GdTa3O9 in P21/m
functional: DFT-r2SCAN
electrons per atom (filled shells, O 2p): 4.9
band centre from the valence band top (filled shells, O 2p): -2.17 eV

Ba2 Bi2 Y1 in Ibam
functional: r2SCAN+rVV10
electrons per atom (filled shells, Ba 5p): 6.0
band centre from the Fermi level (filled shells, Ba 5p): -14.83 eV
electrons per atom (filled shells, Y 4d): 2.1
electrons per atom (filled shells, Bi 6s): 1.7
band centre from the Fermi level (filled shells, Bi 6s): -10.95 eV
electrons per atom (filled shells, Bi 6p): 4.5

CaRh2Bi2 in P21/m
functional: DFT-r2SCAN
electrons per atom (filled shells, Rh 4d): 8.6
band centre from the Fermi level (filled shells, Rh 4d): -2.20 eV
electrons per atom (filled shells, Bi 6s): 1.7
band centre from the Fermi level (filled shells, Bi 6s): -11.46 eV
electrons per atom (filled shells, Bi 6p): 3.4
band centre from the Fermi level (filled shells, Bi 6p): -3.45 eV

F3 Nb2 O3 in R-3m
functional: DFT-r2SCAN
electrons per atom (filled shells, Nb 4d): 2.6
band centre from the Fermi level (filled shells, Nb 4d): -6.23 eV
electrons per atom (filled shells, O 2p): 4.7
band centre from the Fermi level (filled shells, O 2p): -5.73 eV
electrons per atom (filled shells, F 2p): 5.6
band centre from the Fermi level (filled shells, F 2p): -7.16 eV

Ir1 Mn1 Ni2 O8 in Cmmm
functional: r2SCAN+U
electrons per atom (filled shells, Ni 3d): 8.1
band centre from the Fermi level (filled shells, Ni 3d): -3.23 eV
electrons per atom (filled shells, Mn 3d): 4.7
band centre from the Fermi level (filled shells, Mn 3d): -4.45 eV
electrons per atom (filled shells, Ir 5d): 6.1
band centre from the Fermi level (filled shells, Ir 5d): -5.20 eV

RbNaZrBr6 in P-31c
functional: r2SCAN+rVV10
electrons per atom (filled shells, Rb 4p): 6.0
band centre from the valence band top (filled shells, Rb 4p): -8.87 eV
electrons per atom (filled shells, Zr 4d): 2.4
electrons per atom (filled shells, Br 4p): 5.5
band centre from the valence band top (filled shells, Br 4p): -1.10 eV

Nb1 Pd1 Ti2 in P4/mmm
functional: DFT-r2SCAN
electrons per atom (filled shells, Ti 3d): 2.8
band centre from the Fermi level (filled shells, Ti 3d): -1.55 eV
electrons per atom (filled shells, Nb 4d): 4.5
band centre from the Fermi level (filled shells, Nb 4d): -1.60 eV
electrons per atom (filled shells, Pd 4d): 9.2
band centre from the Fermi level (filled shells, Pd 4d): -3.91 eV

O6 Ru2 Sr1 in P63/mcm
functional: DFT-r2SCAN
electrons per atom (filled shells, Ru 4d): 5.6
band centre from the valence band top (filled shells, Ru 4d): -4.24 eV
electrons per atom (filled shells, O 2p): 4.9
band centre from the valence band top (filled shells, O 2p): -3.42 eV

Zr2Mo3Mn in R-3m
functional: DFT-r2SCAN
electrons per atom (filled shells, Zr 4d): 3.0
band centre from the Fermi level (filled shells, Zr 4d): -1.81 eV
electrons per atom (filled shells, Mo 4d): 5.3
band centre from the Fermi level (filled shells, Mo 4d): -2.29 eV
electrons per atom (filled shells, Mn 3d): 5.6
band centre from the Fermi level (filled shells, Mn 3d): -2.68 eV

Ni20Sn3B6 in Fm-3m
functional: DFT-r2SCAN
electrons per atom (filled shells, Ni 3d): 8.8
band centre from the Fermi level (filled shells, Ni 3d): -2.19 eV
electrons per atom (filled shells, Sn 5s): 1.3
band centre from the Fermi level (filled shells, Sn 5s): -8.97 eV
electrons per atom (filled shells, Sn 5p): 3.0
band centre from the Fermi level (filled shells, Sn 5p): -4.68 eV

Nb3 Pd2 Ta3 in C2/m
functional: DFT-r2SCAN
electrons per atom (filled shells, Ta 5d): 3.9
band centre from the Fermi level (filled shells, Ta 5d): -2.14 eV
electrons per atom (filled shells, Nb 4d): 4.3
band centre from the Fermi level (filled shells, Nb 4d): -2.13 eV
electrons per atom (filled shells, Pd 4d): 9.1
band centre from the Fermi level (filled shells, Pd 4d): -3.94 eV

Ge1 Hf2 V3 in P63/mmc
functional: DFT-r2SCAN
electrons per atom (filled shells, Ge 4p): 3.3
band centre from the Fermi level (filled shells, Ge 4p): -3.29 eV

In3 Ir2 Y2 Zr1 in Amm2
functional: DFT-r2SCAN
electrons per atom (filled shells, In 5s): 1.1
band centre from the Fermi level (filled shells, In 5s): -5.84 eV
electrons per atom (filled shells, In 5p): 2.2
band centre from the Fermi level (filled shells, In 5p): -2.63 eV

Rb3Al2Bi3 in Cmcm
functional: r2SCAN+rVV10
electrons per atom (filled shells, Rb 4p): 6.0
band centre from the valence band top (filled shells, Rb 4p): -12.28 eV
electrons per atom (filled shells, Al 3p): 1.9
electrons per atom (filled shells, Bi 6s): 1.7
band centre from the valence band top (filled shells, Bi 6s): -10.46 eV
electrons per atom (filled shells, Bi 6p): 4.0

Au4 Sn3 in I-43d
functional: DFT-r2SCAN
electrons per atom (filled shells, Au 5d): 9.7
band centre from the Fermi level (filled shells, Au 5d): -4.84 eV
electrons per atom (filled shells, Sn 5s): 1.7
band centre from the Fermi level (filled shells, Sn 5s): -7.08 eV
electrons per atom (filled shells, Sn 5p): 2.6
band centre from the Fermi level (filled shells, Sn 5p): -3.88 eV

Mo6 Se8 Sn1 in R-3
functional: DFT-r2SCAN
electrons per atom (filled shells, Sn 5s): 1.9
band centre from the Fermi level (filled shells, Sn 5s): -6.31 eV
electrons per atom (filled shells, Sn 5p): 1.6
electrons per atom (filled shells, Mo 4d): 5.2
band centre from the Fermi level (filled shells, Mo 4d): -2.40 eV
electrons per atom (filled shells, Se 4p): 4.4

Ba1 O5 V2 in Pmmn
functional: r2SCAN+U
electrons per atom (filled shells, Ba 5p): 5.9
band centre from the valence band top (filled shells, Ba 5p): -11.98 eV
electrons per atom (filled shells, V 3d): 3.0
band centre from the valence band top (filled shells, V 3d): -3.66 eV
electrons per atom (filled shells, O 2p): 4.9
band centre from the valence band top (filled shells, O 2p): -4.02 eV

briartite (Cu2FeGeS4)
functional: DFT-r2SCAN
electrons per atom (filled shells, Cu 3d): 9.7
band centre from the valence band top (filled shells, Cu 3d): -2.01 eV
electrons per atom (filled shells, Fe 3d): 6.4
band centre from the valence band top (filled shells, Fe 3d): -2.97 eV
electrons per atom (filled shells, Ge 4s): 1.3
band centre from the valence band top (filled shells, Ge 4s): -10.58 eV

N1 Si3 V5 in P63/mcm
functional: DFT-r2SCAN
electrons per atom (filled shells, V 3d): 4.0
band centre from the Fermi level (filled shells, V 3d): -2.41 eV
electrons per atom (filled shells, Si 3p): 3.0
band centre from the Fermi level (filled shells, Si 3p): -4.02 eV
electrons per atom (filled shells, N 2p): 4.0
band centre from the Fermi level (filled shells, N 2p): -6.01 eV

N1 Nb2 Pt1 in Cmcm
functional: DFT-r2SCAN
electrons per atom (filled shells, Nb 4d): 3.9
band centre from the Fermi level (filled shells, Nb 4d): -3.26 eV
electrons per atom (filled shells, Pt 5d): 8.8
band centre from the Fermi level (filled shells, Pt 5d): -4.16 eV
electrons per atom (filled shells, N 2p): 4.0
band centre from the Fermi level (filled shells, N 2p): -6.00 eV

Cu1 Fe1 Hf1 Zr1 in F-43m
functional: DFT-r2SCAN
electrons per atom (filled shells, Cu 3d): 9.6
band centre from the Fermi level (filled shells, Cu 3d): -3.53 eV

Ca1 Cl8 Na3 Tl3 in R-3m
functional: r2SCAN+rVV10
electrons per atom (filled shells, Tl 6s): 1.9
band centre from the valence band top (filled shells, Tl 6s): -3.14 eV
electrons per atom (filled shells, Tl 6p): 0.8
electrons per atom (filled shells, Cl 3p): 5.6
band centre from the valence band top (filled shells, Cl 3p): -1.82 eV

Ti5Si4 in Pnma
functional: DFT-r2SCAN
electrons per atom (filled shells, Ti 3d): 3.0
band centre from the Fermi level (filled shells, Ti 3d): -1.73 eV
electrons per atom (filled shells, Si 3p): 3.1
band centre from the Fermi level (filled shells, Si 3p): -3.21 eV

Au1 Ge2 Zr2 in P4/mbm
functional: DFT-r2SCAN
electrons per atom (filled shells, Ge 4p): 3.0
band centre from the Fermi level (filled shells, Ge 4p): -4.10 eV

Fe1 Ni3 O12 Y4 in P-1
functional: r2SCAN+U
electrons per atom (filled shells, Y 4d): 1.2
band centre from the Fermi level (filled shells, Y 4d): -3.58 eV
electrons per atom (filled shells, Ni 3d): 8.1
band centre from the Fermi level (filled shells, Ni 3d): -3.68 eV
electrons per atom (filled shells, Fe 3d): 5.6
band centre from the Fermi level (filled shells, Fe 3d): -6.30 eV

Al2 Cr4 Se9 in P-3c1
functional: DFT-r2SCAN
electrons per atom (filled shells, Al 3p): 1.7
electrons per atom (filled shells, Cr 3d): 4.7
band centre from the valence band top (filled shells, Cr 3d): -2.32 eV
electrons per atom (filled shells, Se 4p): 4.6
band centre from the valence band top (filled shells, Se 4p): -2.96 eV

Ac2 Ba1 Tl3 in P4/mmm
functional: DFT-r2SCAN
electrons per atom (filled shells, Tl 6s): 1.4
band centre from the Fermi level (filled shells, Tl 6s): -6.57 eV
electrons per atom (filled shells, Tl 6p): 2.2
band centre from the Fermi level (filled shells, Tl 6p): -1.42 eV

Al2 Ga1 Rh1 in Cmcm
functional: DFT-r2SCAN
electrons per atom (filled shells, Al 3p): 2.1
band centre from the Fermi level (filled shells, Al 3p): -4.16 eV

Ba2Ag3In4Al in P-4m2
functional: DFT-r2SCAN
electrons per atom (filled shells, Ba 5p): 6.0
band centre from the Fermi level (filled shells, Ba 5p): -13.72 eV
electrons per atom (filled shells, Ag 4d): 9.8
band centre from the Fermi level (filled shells, Ag 4d): -4.96 eV
electrons per atom (filled shells, In 5s): 1.4
band centre from the Fermi level (filled shells, In 5s): -5.39 eV

Ag1 O6 Ta1 W1 in R3
functional: DFT-r2SCAN
electrons per atom (filled shells, O 2p): 4.9
band centre from the valence band top (filled shells, O 2p): -3.16 eV

Cd1 Se2 Zn1 in Pnma
functional: r2SCAN+rVV10
electrons per atom (filled shells, Cd 4d): 10
band centre from the valence band top (filled shells, Cd 4d): -8.30 eV
electrons per atom (filled shells, Zn 3d): 10
band centre from the valence band top (filled shells, Zn 3d): -6.57 eV
electrons per atom (filled shells, Se 4p): 5.2
band centre from the valence band top (filled shells, Se 4p): -2.44 eV

Ba1 Ga2 Mg1 Pd2 in P-3m1
functional: DFT-r2SCAN
electrons per atom (filled shells, Ga 4p): 2.6
band centre from the Fermi level (filled shells, Ga 4p): -2.28 eV